Computed values

r²SCAN+rVV10 gives the CH3/Ge(100) adsorption system, bare p(2×2) substrate with buckled dimers (coverage 0.78 per nm², intact) a shortest C-Ge bond length between adsorbate and surface of 1.97 Å and a largest change in carbon-hydrogen bond length on adsorption of 0.013 Å.